Ni$_{3}$Lu$_{2}$Si (space group P6$_{3}$/mmc) by r2SCAN → shear modulus G 78 GPa, modulus of elasticity 197 GPa
InCu$_{2}$BS$_{4}$ (space group I$\bar{4}$) by r2SCAN → shear modulus G 39 GPa, modulus of elasticity 103 GPa
Al$_{5}$CoMn (space group P4/mmm) by r2SCAN → shear modulus G 72 GPa, modulus of elasticity 176 GPa
Cu$_{2}$LiPSe$_{4}$ (space group I$\bar{4}$2m) by r2SCAN+rVV10 → shear modulus G 22 GPa, modulus of elasticity 59 GPa
ZrSr$_{11}$Ba$_{24}$O$_{36}$ (space group Pmmm) by r2SCAN → shear modulus G 41 GPa, modulus of elasticity 106 GPa
Sr3Si2As4 (space group C2/c) by r2SCAN → shear modulus G 32 GPa, modulus of elasticity 78 GPa
olivine magnesium manganese orthosilicate by r2SCAN+U → shear modulus G 63 GPa, modulus of elasticity 162 GPa
cubic indium digermanate by r2SCAN → shear modulus G 98 GPa, modulus of elasticity 257 GPa
USb$_{2}$O$_{6}$ (space group C2/m) by r2SCAN+U+rVV10 → shear modulus G 39 GPa, modulus of elasticity 93 GPa
BaNi3Si2 (space group P63/mmc) by PBEsol → shear modulus G 39 GPa, modulus of elasticity 105 GPa
Pt3Be2Zn (space group P4/mmm) by r2SCAN → shear modulus G 92 GPa, modulus of elasticity 241 GPa
LLGG garnet by r2SCAN → shear modulus G 68 GPa, modulus of elasticity 177 GPa